DFT results

PBE gives TiBiAl₂O₆ (R32, No. 155) a N(E) within ~0.2 eV of EF of 0.330 states/eV per atom, an electron spin polarization in an energy window around EF of 99.92 % and a maximum site-projected spin moment of 0.738 Bohr magnetons.